Computed values

Calculations on a (110)-oriented film of LiZnP (~14 Å thick, outermost Li replaced by In) with PBE yield an average nearest-neighbor distance ⟨d_NN⟩ of 2.492 Å, a height difference Δz between the highest and lowest atoms of 14.25 Å and a first-neighbor distance from a substitutional site to the film's host atoms of 2.891 Å.

Calculations on a nanosheet of HfSnS4 (space group C2/m) (3-layer slab) with PBE+D3(BJ) yield an average nearest-neighbor distance ⟨d_NN⟩ of 2.549 Å, a height difference Δz between the highest and lowest atoms of 14.62 Å and an average interlayer spacing of 5.837 Å.

With PBEsol, we obtain for the (10-10) facet of ε-TaN (space group P-62m) (16.5 Å thick film) an average nearest-neighbor distance ⟨d_NN⟩ of 2.077 Å, a height difference between the highest and lowest nuclei in the film of 14.61 Å and a shortest interatomic distance of 2.037 Å.

With PBE+D3(BJ), we obtain for a nanosheet of Ga2TeSe (space group P3m1) (3-layer slab) an average nearest-neighbor distance ⟨d_NN⟩ of 2.518 Å, a height difference Δz between the highest and lowest atoms of 21.06 Å and an average interlayer spacing of 8.077 Å.

With PBE, we obtain for the (110) surface of CeS (space group Fm-3m) (16.1 Å film) an average nearest-neighbor distance ⟨d_NN⟩ of 2.815 Å, a height difference between the highest and lowest nuclei in the film of 14.19 Å and a shortest interatomic distance of 2.733 Å.

With PBEsol, we obtain for the (11-20) surface of Ga3AsSb2 (space group P3m1) (6.3 Å film) an average nearest-neighbor distance ⟨d_NN⟩ of 2.554 Å, a height difference between the highest and lowest nuclei in the film of 4.891 Å and a shortest interatomic distance of 2.445 Å.

Calculations on a nanosheet of Sb2STe2 (space group R3m) (3-layer slab) with PBE+D3(BJ) yield an average nearest-neighbor distance ⟨d_NN⟩ of 2.900 Å, a height difference Δz between the highest and lowest atoms of 26.42 Å and an average interlayer spacing of 9.650 Å.

With r2SCAN, we obtain for the (11-20) facet of InAlAs2 (space group P3m1) (10.4 Å thick film) an average nearest-neighbor distance ⟨d_NN⟩ of 2.488 Å, a height difference between the highest and lowest nuclei in the film of 8.997 Å and a shortest interatomic distance of 2.412 Å.

Calculations on a sheet of CdGeI6 (space group P312) (3 layers) with PBE+D3(BJ) yield an average nearest-neighbor distance ⟨d_NN⟩ of 2.810 Å, a height difference Δz between the highest and lowest atoms of 17.01 Å and an average interlayer spacing of 6.839 Å.

With r2SCAN, we obtain for the (001) facet of chlorargyrite (AgCl) (16.3 Å thick film) an average nearest-neighbor distance ⟨d_NN⟩ of 2.753 Å, a height difference between the highest and lowest nuclei in the film of 14.05 Å and a shortest interatomic distance of 2.722 Å.

Calculations on the (11-20) facet of HfMoN2 (space group P-6m2) (10.8 Å thick film) with PBEsol yield an average nearest-neighbor distance ⟨d_NN⟩ of 2.045 Å, a height difference between the highest and lowest nuclei in the film of 9.309 Å and a shortest interatomic distance of 2.002 Å.

Calculations on the (10-10) facet of 1T-NiTe2 (space group P-3m1) (10.0 Å thick film) with PBE yield an average nearest-neighbor distance ⟨d_NN⟩ of 2.551 Å, a height difference between the highest and lowest nuclei in the film of 8.808 Å and a shortest interatomic distance of 2.542 Å.

With PBEsol, we obtain for the (100) facet of BaLa2Cl8 (space group C2/m) (12.6 Å thick film) an average nearest-neighbor distance ⟨d_NN⟩ of 2.854 Å, a height difference between the highest and lowest nuclei in the film of 11.86 Å and a shortest interatomic distance of 2.761 Å.

With PBEsol, we obtain for the (11-20) facet of Ga4AlSb5 (space group R3m) (8.7 Å thick film) an average nearest-neighbor distance ⟨d_NN⟩ of 2.641 Å, a height difference between the highest and lowest nuclei in the film of 7.174 Å and a shortest interatomic distance of 2.626 Å.

Calculations on the (100) facet of LiLaVO4 (space group P4/nmm) (5.7 Å thick film) with PBE yield an average nearest-neighbor distance ⟨d_NN⟩ of 1.977 Å, a height difference between the highest and lowest nuclei in the film of 4.010 Å and a shortest interatomic distance of 1.724 Å.

Calculations on the (010) facet of Hg2Zn3S4Se (space group Imm2) (4.0 Å thick film) with PBEsol yield an average nearest-neighbor distance ⟨d_NN⟩ of 2.306 Å, a height difference between the highest and lowest nuclei in the film of 4.620 Å and a shortest interatomic distance of 2.233 Å.